Calculated properties

When BiOsSe (space group P21/c) is calculated with r²SCAN, the net magnetization is 0.0 μ_B/atom.
When KAg3Ru2(SO4)6 (space group P-1, triclinic) is calculated with r²SCAN, the net magnetization is 0.0 μ_B/atom.
We ran a learned potential, on a structure that the potential relaxed and DFT didn't on RbMnZnAs2 (space group I-4m2, tetragonal) and found that its equilibrium volume V0 from ML force field relaxation only (no DFT relaxation) is 24.03 Å³/atom, its MLIP formation energy (MLIP-relaxed structure, no DFT relaxation) is -0.472 eV per atom and its machine-learned force field energy above the hull of competing phases (MLFF-optimised geometry, not optimised by DFT) is -9 meV atom⁻¹.
We ran the study of doping limits (r²SCAN+rVV10, against HSE06's band edges) on CaMgTe2 (space group R-3m, rhombohedral) and found that its Fermi-level limit for hole doping, measured upward from the top of the valence band is -0.27 eV, its n-type pinning energy below the CBM is 0.25 eV and its higher of the two doping limits, each measured into the gap from its band edge is 0.25 eV.
When Ta6Au2C3 (space group R-3m) (compare: mixture) is calculated with LDA against the same mixture relaxed again, the LDA energy relative to the mixture of competing phases is -3 meV atom⁻¹.
We ran r²SCAN on KNaLa16Ge8Te9 (space group P3m1, trigonal) and found that its net magnetization is 0.0 μ_B/atom.
When the (0001) surface plane of Hf3TaPb2B6 (space group P3m1, trigonal) is calculated with r²SCAN, the E_surf is 0.1 J/m².
We ran r²SCAN+D4 on Bi2Pt2AuTe4 (space group C2/m, monoclinic) and found that its rigidity modulus is 25 GPa and its E is 64 GPa.
When La23GdO31Cl8F (space group Cm, monoclinic) is calculated with r²SCAN (remark: the magnetic order is undecided), the net magnetization is 0.1 μ_B/atom.
We ran HSE06 on CuBF4 (space group I-4) and found that its calculated minimum direct band gap is 3.78 eV, its density is 2.55 g/cc and its signed distance to the hull of all other phases (positive above) is 43 meV atom⁻¹.
When Mg3Pd4Sb (space group Im-3m, cubic) is calculated with OFR2, the formation energy is -0.6 eV per atom.
We ran HSE06 on Lu2Sc2GaAl3O12 (space group P-1, triclinic) and found that its ε(0) is 19.